Computed values

Compound	Symmetry	Case	Functional	Remark	Result
HCdOCl	P6₃mc, no. 186	(11-20) surface plane, 5.5 Å thick film	r²SCAN+rVV10	doubtful: it includes the strain energy of another functional's geometry	surface energy 0.64 J/m2
CuAu7	Fm-3m	-	r²SCAN	-	density of states within about 0.4 eV of the Fermi level 0.278 states/eV per atom
ordered KBr₀.₂₅Cl₀.₇₅	Pm-3m, no. 221	-	LDA	doubtful: it includes the strain energy of another functional's geometry	energy of mixing from KCl and KBr in the Fm-3m structure 8.640 meV/atom
m-Li₂ZrO₃	-	(010) surface plane, 4.5 Å thick film	HSE06@PBE	-	ionization energy 5.87 eV